Within r²SCAN, a thin (001)-oriented layer of Fe-Al compound Fe₄Al₃ (thickness ≈ 10 Å, indexed as {100} in the underlying cubic cell, In substituted for the outermost Al) is found to have a net moment of 1.40 μB/atom. Within GGA-PBEsol, the (100) surface of barium strontium rhodium oxide BaSrRhO₃ (space group C2/m) (6.5 Å thick layer) is found to have a surface energy of 0.59 J/m2. A neutral Pt-on-Ag antisite (site 2 of 7) in PtPdAg14 (space group Amm2) (32-atom cell) was studied in GGA-PBEsol, where its density of states within about 0.4 eV of the Fermi level equals 0.316 states/eV per atom. Within mBEEF, the (110) surface of Ti-V-Sn compound Ti₂VSn (space group P4/mmm) (11.7 Å thick layer) (remark: doubtful: it includes the strain energy of another functional's geometry) is found to have a surface energy of 1.70 J/m2. Within GGA-PBEsol, ZrMoN2 (space group P31m) (remark: doubtful: the gap is so narrow that the bands may be crossed or inverted) is found to have a calculated band gap of 0.02 eV. Within vdW-DF2, the point defect Mo_Ta in tantalum niobium carbide TaNb₅C₃ (space group R3) (site fraction 1/4) is found to have a density of states within about 0.4 eV of the Fermi level of 0.466 states/eV per atom. Within r²SCAN, the (110) surface of calcium indium arsenide CaInAs (space group P4/nmm) (11.7 Å thick layer) is found to have a work function of 4.26 eV. A neutral Ge-on-Pb antisite in PbGe2Br6 (space group R-3m) (36-atom cell, from the pure elements) was studied in r²SCAN+rVV10 (remark: doubtful: the cells may differ in a second way, such as a distortion that only some of them made, so their differences needn't come from the stated change), where its defect formation energy equals 1.20 eV.